formula	space group	method	remark	ΔE$_{mix}$ vs. Pc AgHgPS$_4$ and Pc AgHgPSe$_4$ [meV/atom]
Ag$_2$Hg$_2$P$_2$Se$_3$S$_5$	P1, #1	rMS-RPBEl	doubtful: it includes the strain energy of another functional's geometry	-0.640